According to SevenNet-l3i5 (machine-learned potential), the barium zirconium titanium oxide Ba3ZrTi2O9 (space group P4mm) has a volume of 14.0 A^3/atom.

At the PET-MAD-S 1.6 (machine-learned potential) level, ZrIr3Si3Ge (space group Pm) (remark: without LO-TO splitting) shows a highest Γ-point phonon frequency of 440 cm^-1.

According to PBE+D3(BJ), ordered TiCl1.5I1.5 (space group Pm) (uniaxial [010] strain of +2.25%) has a lattice constant a of 6.345 Å, a unit cell dimension b of 6.066 Å, a c-axis length of 6.935 Å, a crystal density of 4.050 g/cm3, a mean NN distance of 2.543 Å and a minimum first-shell coordination distance d_min of I of 2.740 Å.

According to DFT-r2SCAN, the hafnium tin oxide HfSn3O8 (space group P-42m) has a lattice constant a of 5.036 Å, a c-axis length of 5.357 Å, a crystal density of 8.098 g/cm3, a mean NN distance of 2.017 Å, a minimum first-shell coordination distance d_min of Hf of 2.070 Å and a largest Hf–ligand distance in the first coordination shell of 2.070 Å.